We ran r2SCAN+rVV10 on a surface Ir atom (bonded to 9 Ir, and to Ga of the adsorbate; level with the adsorbate-free surface's top heavy atom; one of 3 alike) beside the adsorbed product of the step GaMe3 → GaMe2* + Me* on adsorbate-free Ir(111) (adsorbed at an areal density of 0.98/nm²) (remark: the product may have lower forms) and found that its shortest bond length Ir-Ir is 2.68 Å, its longest bond length Ir-Ir is 2.74 Å and its bond length Ir-Ga (to the adsorbate) is 2.65 Å.